Calculated properties

When kesterite-type Cu<sub>2</sub>HgSnSe<sub>4</sub> is calculated with vdW-DF2, the reflectance (589 nm) is 34.38 %, the refractive index at a wavelength of 589 nm is 2.964, the extinction coefficient at 589 nm is 1.534, the refractive index at a wavelength of 193 nm is 1.951 and the extinction coefficient at 193 nm is 2.048.

When trigonal W<sub>2</sub>Si (space group P-31m) ((0001) biaxial strain, ε = +2%) is calculated with DFT (LDA), the reflectance (589 nm) is 52.34 %, the refractive index at a wavelength of 589 nm is 4.759, the extinction coefficient at 589 nm is 2.603, the refractive index at a wavelength of 193 nm is 1.485 and the extinction coefficient at 193 nm is 2.819.

We ran OFR2 on rhombohedral Mg<sub>3</sub>IrO<sub>6</sub> (space group R-3) ((0001) biaxial strain, ε = -1%) and found that its reflectance (589 nm) is 31.39 %, its refractive index at a wavelength of 589 nm is 1.493, its extinction coefficient at 589 nm is 1.578, its refractive index at a wavelength of 193 nm is 1.955 and its extinction coefficient at 193 nm is 1.347.

When tetragonal Sc<sub>3</sub>CuO (space group P4/mbm) is calculated with r2SCAN-L, the reflectance (589 nm) is 47.26 %, the refractive index at a wavelength of 589 nm is 2.412, the extinction coefficient at 589 nm is 2.579, the refractive index at a wavelength of 193 nm is 1.001 and the extinction coefficient at 193 nm is 1.679.

We ran DFT-PBEsol on Al5NAs2Sb2 (space group Cm) (at 2 GPa) and found that its reflectance (589 nm) is 32.68 %, its refractive index at a wavelength of 589 nm is 3.627, its extinction coefficient at 589 nm is 0.377, its refractive index at a wavelength of 193 nm is 1.200 and its extinction coefficient at 193 nm is 2.478.

When orthorhombic Cu<sub>2</sub>CdSnSe<sub>4</sub> (space group Pmm2) is calculated with DFT-r2SCAN, the reflectance (589 nm) is 24.17 %, the refractive index at a wavelength of 589 nm is 2.647, the extinction coefficient at 589 nm is 0.814, the refractive index at a wavelength of 193 nm is 2.160 and the extinction coefficient at 193 nm is 1.833.

We ran DFT (LDA) on trigonal Sc<sub>3</sub>As<sub>2</sub>Se (space group P-3m1) and found that its reflectance (589 nm) is 37.67 %, its refractive index at a wavelength of 589 nm is 3.368, its extinction coefficient at 589 nm is 1.592, its refractive index at a wavelength of 193 nm is 1.848 and its extinction coefficient at 193 nm is 1.963.

When monoclinic In<sub>3</sub>GaAs<sub>3</sub>Bi (space group Cm) is calculated with DFT-PBEsol, the reflectance (589 nm) is 39.49 %, the refractive index at a wavelength of 589 nm is 3.696, the extinction coefficient at 589 nm is 1.544, the refractive index at a wavelength of 193 nm is 0.896 and the extinction coefficient at 193 nm is 2.168.

When Sc2Ag5 (space group I4/mmm) is calculated with DFT-PBEsol, the reflectance (589 nm) is 64.09 %, the refractive index at a wavelength of 589 nm is 2.045, the extinction coefficient at 589 nm is 3.675, the refractive index at a wavelength of 193 nm is 1.160 and the extinction coefficient at 193 nm is 1.556.

When ilmenite-type ZnGeO<sub>3</sub> is calculated with HSE06+BSE, the reflectance (589 nm) is 11.38 % and the refractive index at a wavelength of 589 nm is 2.018.

We ran DFT-r2SCAN on tetragonal TaV<sub>2</sub>Ge<sub>2</sub> (space group P4/mbm) (+2% strain along the [100] axis, no transverse cell relaxation) and found that its reflectance (589 nm) is 52.69 %, its refractive index at a wavelength of 589 nm is 3.163, its extinction coefficient at 589 nm is 3.068, its refractive index at a wavelength of 193 nm is 2.332 and its extinction coefficient at 193 nm is 2.679.

We ran DFT-r2SCAN on CaCoNiGa2 (space group P42/mmc) (on the lattice of CaCoNiSi2) and found that its reflectance (589 nm) is 54.33 %, its refractive index at a wavelength of 589 nm is 2.500, its extinction coefficient at 589 nm is 3.106, its refractive index at a wavelength of 193 nm is 1.632 and its extinction coefficient at 193 nm is 1.438.

When cubic PdSe<sub>2</sub> (space group Pa-3) (P = 4 GPa) is calculated with rMS-RPBEl, the reflectance (589 nm) is 43.31 %, the refractive index at a wavelength of 589 nm is 2.276, the extinction coefficient at 589 nm is 2.308, the refractive index at a wavelength of 193 nm is 1.636 and the extinction coefficient at 193 nm is 1.256.

When rhombohedral Zn<sub>2</sub>Pb<sub>3</sub>S<sub>3</sub>Se<sub>2</sub> (space group R-3m) is calculated with DFT-PBEsol, the reflectance (589 nm) is 49.14 %, the refractive index at a wavelength of 589 nm is 4.880, the extinction coefficient at 589 nm is 1.950, the refractive index at a wavelength of 193 nm is 1.129 and the extinction coefficient at 193 nm is 1.803.

When tetragonal CaSnNb<sub>2</sub>O<sub>8</sub> (space group I-4m2) is calculated with DFT-PBEsol, the reflectance (589 nm) is 17.30 %, the refractive index at a wavelength of 589 nm is 2.423, the extinction coefficient at 589 nm is 0.039, the refractive index at a wavelength of 193 nm is 2.455 and the extinction coefficient at 193 nm is 1.258.

When monoclinic ordered Ba<sub>2</sub>AlGeAs<sub>0.5</sub>P<sub>0.5</sub> (space group Pm) is calculated with DFT-r2SCAN (remark: doubtful), the reflectance (589 nm) is 39.92 %, the refractive index at a wavelength of 589 nm is 3.752, the extinction coefficient at 589 nm is 1.549 and the refractive index at a wavelength of 193 nm is 1.270.

When cubic CaV<sub>7</sub>O<sub>12</sub> (space group Im-3) is calculated with DFT-PBEsol, the reflectance (589 nm) is 14.41 %, the refractive index at a wavelength of 589 nm is 2.186, the extinction coefficient at 589 nm is 0.255, the refractive index at a wavelength of 193 nm is 2.094 and the extinction coefficient at 193 nm is 1.140.

When tetragonal La<sub>5</sub>As<sub>4</sub>Bi (space group I4/mmm) (ε_[110] = -3%, uniaxial) is calculated with DFT-r2SCAN, the reflectance (589 nm) is 33.30 %, the refractive index at a wavelength of 589 nm is 3.157, the extinction coefficient at 589 nm is 1.286 and the extinction coefficient at 193 nm is 2.500.

We ran DFT-r2SCAN on orthorhombic Hg<sub>3</sub>GeS<sub>2</sub>Se<sub>2</sub> (space group Cmmm) (at the lattice parameters of Pb<sub>3</sub>GeS<sub>2</sub>Se<sub>2</sub>) and found that its reflectance (589 nm) is 51.82 %, its refractive index at a wavelength of 589 nm is 3.404, its extinction coefficient at 589 nm is 2.978, its refractive index at a wavelength of 193 nm is 1.135 and its extinction coefficient at 193 nm is 1.129.

As measured, MgSiO3 (enstatite) at ambient pressure has a refractive index of 1.66 (at 589 nm, single listed value). When MgSiO3 post-perovskite (space group Cmcm) (at 1.5 GPa) is calculated with DFT-PBEsol, the reflectance (589 nm) is 9.107 %, the refractive index at a wavelength of 589 nm is 1.864, the extinction coefficient at 589 nm is 0.000, the refractive index at a wavelength of 193 nm is 2.087 and the extinction coefficient at 193 nm is 0.153.

We ran AM05 on tetragonal ordered Pd<sub>2</sub>CuIn<sub>0.5</sub>Ga<sub>0.5</sub> (space group I4/mmm) and found that its reflectance (589 nm) is 61.20 %, its refractive index at a wavelength of 589 nm is 2.481, its extinction coefficient at 589 nm is 3.668, its refractive index at a wavelength of 193 nm is 1.462 and its extinction coefficient at 193 nm is 1.677.

We ran DFT-PBEsol on monoclinic LaInCu<sub>2</sub>Te<sub>4</sub> (space group P2/m) (at the lattice parameters of YInCu<sub>2</sub>Te<sub>4</sub>) and found that its reflectance (589 nm) is 42.81 %, its refractive index at a wavelength of 589 nm is 4.188, its extinction coefficient at 589 nm is 1.542, its refractive index at a wavelength of 193 nm is 1.416 and its extinction coefficient at 193 nm is 2.007.

When orthorhombic ordered Sn<sub>0.5</sub>Si<sub>2.5</sub>C (space group Pmm2) is calculated with DFT-PBEsol, the reflectance (589 nm) is 65.36 %, the refractive index at a wavelength of 589 nm is 3.422, the extinction coefficient at 589 nm is 4.468, the refractive index at a wavelength of 193 nm is 0.793 and the extinction coefficient at 193 nm is 2.631.

We ran rev-vdW-DF2 on PICl6 (space group P-421m) (at 2 GPa) and found that its reflectance (589 nm) is 18.62 %, its refractive index at a wavelength of 589 nm is 2.518, its extinction coefficient at 589 nm is 0.024, its refractive index at a wavelength of 193 nm is 1.941 and its extinction coefficient at 193 nm is 0.814.